According to a collision-limit estimate on ωB97M-V//PBE0-D3(BJ), the gas-phase reaction CoCp(CO)(CNMe) → CoCp(CO) + CNMe (CNMe: methyl isocyanide) (remark: not checked against measurements; unsure, as CCSD(T) disagrees) has a log10(k∞,max/s⁻¹) at 200 °C of 5.6, a log10(k∞,max/s⁻¹) at 300 °C of 7.8 and a log10(k∞,max/s⁻¹) at 400 °C of 9.3.
At the RPBE//r2SCAN+rVV10 level, the reaction O-Hf(NEtMe)3* + O3 → O-Hf(NEtMe)2(NMeCHMe-OOOH)* (oxidant's insertion; following O-H* + Hf(NEtMe)4 → O-Hf(NEtMe)3* + HNEtMe; the grafted Hf is bonded to two O of the surface) on monoclinic HfO2(-111) with hydroxyl coverages of 2.3 OH/nm² (terminal) and 2.3 OH/nm² (bridging) (in-plane supercell area 1.31 nm²) (remark: not checked against measurements) shows an energy of reaction, from isolated reactants to product of -1.47 eV and a best-site reaction energy, separated reactants to product (best of the sites found) of -1.61 eV.
According to r2SCAN meta-GGA, the fcc Cu(111) / 11 atomic planes of Ta-terminated WC-type TaN(0001) / fcc Cu(111) junction (written from the bottom layer up, lattice-matched with 4:3:4 surface cells, strains up to 0.4%, close-packed rows misoriented by 30° at the lower interface and 30° at the upper, upper lead in the same crystal orientation as the lower) (remark: an idealized interface) has an interlayer separation, lower copper to TaN of 2.30 Å, a shortest interfacial Cu-N distance, bottom Cu to TaN of 3.83 Å and a shortest interfacial Cu-Ta distance, bottom Cu to TaN of 2.54 Å.
According to r2SCAN on HSE06 geometries, a nearest-neighbor H_{i}–V_{Si} pair in sinoite (disilicon dinitride oxide) (charge -2, spin 1/2, about C1 symmetry, nucleus: Si with 1 O at 1.63 Å and 3 N at 1.70 to 1.75 Å, 1.7 Å from the atom with the most spin) (remark: the isotropic part lacks core polarization) has a Si-29 contact hyperfine constant of 23.2 MHz and an axial spin-dipolar term b of the ²⁹Si A-tensor (A∥ = a_iso + 2b) of -2.52 MHz.
At the rev-vdW-DF2//r2SCAN+rVV10 level, the reaction Ga* + 3 F* + 2 Hhfac(g) → Ga vacancy + GaF(hfac)2(g) + 2 HF(g) at a top Ga atom (originally bonded to 3 F and 2 O) on (010) surface of fluorinated β-Ga2O3, 11.6 F atoms/nm² (1.37 nm² slab cell) (remark: r2SCAN+rVV10 missed its lab check on which materials etch; the surface is metastable, as it has a lower form) shows an overall reaction energy per removed atom of 3.20 eV.
At the LAK on r2SCAN geometries level, an O atom (bonded to 2 In and 2 Zn at 1.95 to 2.51 Å) in a-InGaZnO (In:Ga:Zn = 2:1:2) (defect-free, melt-quenched sample 3) (remark: such values missed their lab check; a learned potential made the glass) shows an oxygen-17 quadrupolar coupling C_Q of -3.68 MHz.
According to rev-vdW-DF2//r2SCAN+rVV10, an inhibitor layer of butanethiol (bound by BuSH → C4H9S* + ½ H2) on clean (100)-oriented TiN surface (in-plane cell area 1.78 nm²) (remark: r2SCAN+rVV10 missed its lab check on layers' densities and losses) has a differential reaction energy per molecule between coverages of 0 and 0.6 nm⁻² of -1.33 eV, a differential reaction energy per molecule between coverages of 0.6 and 1.1 nm⁻² of -1.39 eV, a differential reaction energy per molecule between coverages of 1.1 and 1.7 nm⁻² of -1.36 eV, a differential reaction energy per molecule between coverages of 1.7 and 2.2 nm⁻² of -1.58 eV, a differential reaction energy per molecule between coverages of 2.2 and 3.4 nm⁻² of -1.34 eV and a differential reaction energy per molecule between coverages of 3.4 and 3.9 nm⁻² of -0.85 eV.
According to HSE06 on r2SCAN geometries, an O atom (bonded to 3 In; 2.73 Å from the defect) at interstitial H (charge -1; as H on metal; nearest metals In at 1.9 Å, In at 2.1 Å, In at 3.0 Å, Zn at 3.3 Å and Ga at 3.6 Å) in a-InGaZnO (In:Ga:Zn = 4:2:3) (remark: such values missed their lab check; a learned potential made the glass; usually not the lowest form at this charge) has an oxygen-17 quadrupolar coupling C_Q of 5.28 MHz.
At the HSE06 hybrid DFT level, β-NbPd3 (Pmmn) (r2SCAN structure, axes c < a < b) shows an average Fermi velocity of 4.90 ×10⁵ m/s.
At the r2SCAN meta-GGA level, the Σ21 (111) twist grain boundary in diamond-cubic Si (remark: not checked against measurements; the cut leaves faces that lie above the crystal's plain ones) shows a separation work of 2.74 J/m².
At the r2SCAN+rVV10 level, the band of the O-H stretch of hydrogen-bonded OH bonded to two Al (the 2nd highest in wavenumber of 4 such; 3 modes per cell) at the reacting site before the step O-H* + O-MoF5* → (O)2MoF4* + HF (earlier: MoF6 binds at O-H and loses F as HF) on hydroxylated (0001) surface of α-Al2O3 at a bridging OH coverage of 15.3 nm⁻² (1.4 nm² per periodic cell) shows an average length of the stretching bonds of 0.962 Å, a bond-parallel Cartesian force constant k∥ between the two bonded atoms of 48.6 eV/Å² and a length of the H···F hydrogen bond of 1.92 Å.
According to HSE06 on r2SCAN+rVV10 geometries, 2D SnS (monolayer, SnS prototype) (biaxial strain of +4%, optimized from a polar starting geometry) (remark: not checked against measurements) has a computed electronic band gap of 2.40 eV.
According to r2SCAN + SOC, MgCu2-type HfMo2 (r2SCAN-optimized geometry) has an average Fermi velocity of 6.47 ×10⁵ m/s.
According to r2SCAN ΔSCF on r2SCAN+rVV10 geometries, a C atom (bonded to H, N and C; one of 2 alike) of intact adsorbed pyridine on bare Si0.5Ge0.5(100), with buckled dimers (p(2×2)) (coverage 0.82 per nm²) (remark: not checked against measurements; one random arrangement of the alloy) has an initial-state part of the C 1s shift (relative to C bonded to H, N and C in gaseous pyridine) of 2.19 eV.
At the HSE06 ΔSCF on r2SCAN geometries level, a nearest-neighbor O_{i}–C_{i} pair in 4H-silicon carbide (4H polytype, charge 0, on the C site with 4 Si at 1.88 to 1.90 Å, atom: O with 1 C at 1.48 Å and 2 Si at 1.66 to 1.74 Å, part of the defect) (remark: such values missed their lab check) shows an O 1s core-level shift with respect to O_C in the +2 charge state of -1.00 eV.
According to PBE0-D3(BJ), gaseous LaCl3(NMe3) has a d(La-Cl), centre to ligand of 2.616 Å, a d(La-N), centre to ligand of 2.572 Å, an IAO partial charge of the central La atom of 1.12 e and a Bader charge of the central La atom of 2.10 e.